Calculated properties

r2SCAN predicts that BaSrMg3O5 [Imm2] (remark: doubtful: the cell and its end members may not have kept one structure) has a ΔH_mix relative to Sr₂Mg₃O₅ (Immm) and Ba₂Mg₃O₅ (Immm) of 12.09 meV atom⁻¹.